r2SCAN and HSE06 run on alpha-Eu2GeS4 finished: C46 = -1.7 GPa
r2SCAN run on Cu2CdSiSe2S2 (Fmm2) finished: C44 = 36.4 GPa, C55 = 38.6 GPa, C66 = 17.5 GPa
r2SCAN run on ordered Sr0.5Ca0.5HfO3 (#26) finished: C44 = 106 GPa, C55 = 101 GPa, C66 = 91.5 GPa
r2SCAN run on NbScSi2O8 (#119) finished: C11 = 420 GPa, C12 = 76.6 GPa, C13 = 156 GPa, C33 = 492 GPa, C44 = 111 GPa, C66 = 58.8 GPa